Computed values

With r²SCAN, we obtain for a Zn atom (neighbours O at 1.95, 1.99 and 2.00 Å; H at 1.64 and 1.85 Å; nearest metal Zn at 2.80 Å; 1.64 Å from the defect) at an O vacancy holding two H (charge +1; as two H on metals; the missing O was bonded to 1 In and 3 Zn; nearest metals Zn at 1.7 Å, In at 1.9 Å, Zn at 2.2 Å, Zn at 2.7 Å and In at 3.2 Å) in amorphous oxide of In and Zn in the atomic ratio 1:2 (remark: a learned potential made the glass; the isotropic part lacks core polarization; this form is never the stable one in HSE06) an isotropic ⁶⁷Zn hyperfine coupling of -51.3 MHz, a principal ⁶⁷Zn hyperfine value (smallest in size) of -33.8 MHz, a principal ⁶⁷Zn hyperfine value (middle in size) of -49.7 MHz and a principal ⁶⁷Zn hyperfine value (largest in size) of -70.3 MHz.
With r2SCAN+rVV10//rev-vdW-DF2, we obtain for MoH(NH3)Cp2 adsorbed on Mo/N-terminated β-Mo2N(001) (remark: the same calculation in rev-vdW-DF2 missed its lab check) a formation energy (against Mo(s), CH4(g), NH3(g) and H2(g)) of 8.86 eV.
With r2SCAN with spin–orbit coupling, we obtain for La3Pd4Si4 (space group Immm) (r2SCAN structure, axes a < b < c) a ballistic conductance per area (across the (001) plane) of 0.286 ×10¹⁵ S/m², a ballistic conductance per area (across the (100) plane) of 0.512 ×10¹⁵ S/m², a ballistic conductance per area (across the (010) plane) of 0.458 ×10¹⁵ S/m², a ballistic conductance per area (across the (110) plane) of 0.484 ×10¹⁵ S/m², a ballistic conductance per area (across the (101) plane) of 0.511 ×10¹⁵ S/m² and a ballistic conductance per area (across the (011) plane) of 0.455 ×10¹⁵ S/m².
Calculations on a vacancy on the Si sublattice (V_Si) in zircon-type O₄SiZr (charge -1, spin 1/2, about C1 symmetry, nucleus: Zr with 8 O at 1.98 to 2.39 Å, 3.21 Å from the atom with the most spin) with PBEsol on HSE06 geometries (remark: the state is in doubt; the isotropic part is numerically unsure by about 3 MHz; the isotropic part lacks core polarization) yield an isotropic ⁹¹Zr hyperfine coupling a of 3.41 MHz.
Calculations on an O atom (bonded to 1 In and 2 Ga at 1.85 to 2.20 Å) in amorphous InGaZnO4 of low density (4.75 g/cm³) (defect-free, quenched sample 6) with HSE06 on r2SCAN geometries (remark: such values missed their lab check; a learned potential made the glass) yield a quadrupole coupling C_Q of ¹⁷O of 5.41 MHz.
Calculations on Na replacing Cu (Na_Cu) in Al₂Cu (space group I4/mcm) with r²SCAN yield a Bader charge of Na of 0.69 e, a magnetic moment of Na of 0.0 μB, a relaxation volume of 15.3 Å³, a shortest Na-Cu distance of 2.44 Å and a shortest Na-Al distance of 2.74 Å.
With DFT-LDA, we obtain for a TiO₂/HfO₂ superlattice (anatase structure, (001) orientation) (repeat unit of 2 then 2 cation planes, zero applied stress, space group P21/m, ideal anatase parent-cell axes, a ≤ b) (remark: the same calculation in r2SCAN+rVV10 missed its lab check) a soft-mode frequency along a of 44 cm-1, a soft-mode frequency along b of 148 cm-1, a soft-mode frequency along c of 391 cm-1, a soft-mode share of the ionic permittivity along a of 0.26, a soft-mode share of the ionic permittivity along b of 0.20 and a soft-mode share of the ionic permittivity along c of 0.70.
With r2SCAN + harmonic transition-state theory, we obtain for an N dangling bond bonded to two Si and one Ga, close to the interface of Si₃N₄ on polar GaN faces (1.3 Å into the amorphous Si3N4 from interface 1, the Ga face, (0001), of GaN against Si3N4, total charge 0, reaction: N-H + H′2 → N-H′ + HH′) (remark: one path at one site in one model; an end point may not be fully relaxed; more than one step, with one saddle converged; only H's modes are counted; no tunnelling; not checked against measurements) a kinetic isotope effect on the forward rate, hydrogen over deuterium (at 125 °C) of 4.3 and a kinetic isotope effect on the forward rate, hydrogen over deuterium (at 400 °C) of 2.8.
With r2SCAN-D4//ωB97X-D3(BJ), we obtain for the gas-phase ligand exchange Cu(Me-amd) + AlH3 → CuH + AlH2(Me-amd) (Me-amd: N,N'-dimethylacetamidinate) (remark: not checked against measurements) a reaction enthalpy at 298 K of -159.1 kJ/mol.
With rev-vdW-DF2, we obtain for SiH₂Cl₂/C54-TiSi₂(001), clean surface (intact molecule, surface coverage 0.64 nm^-2) (remark: not checked against measurements; may include a relaxation of the slab itself; the thin slab distorts; the surface is metastable, as it has a lower form; at best metastable, as a reacted form is lower in r2SCAN+rVV10) an adsorption energy (negative if bound) of -1.30 eV.
With HSE06 on r2SCAN geometries, we obtain for an O atom (bonded to 3 In and 1 Ga; 2.96 Å from the defect) at an O vacancy (charge +2; the missing O was bonded to 1 In and 2 Ga; nearest metals Ga at 2.0 Å, Ga at 2.1 Å, In at 2.2 Å, Ga at 3.2 Å and In at 3.2 Å) in amorphous oxide of In and Ga in the atomic ratio 3:1 (remark: such values missed their lab check; a learned potential made the glass; the sign means little, as η is near 1) a quadrupole coupling C_Q of ¹⁷O of -2.66 MHz.
With DFT-LDA, we obtain for wurtzite AlN alloyed with In at 33.3% of the cation sites ((0001) film, +1% biaxial strain, one Al₃₂In₁₆N₄₈ SQS) (remark: the same calculation in r2SCAN+rVV10 missed its lab check) an electromechanical coupling kt² of 7.2 %.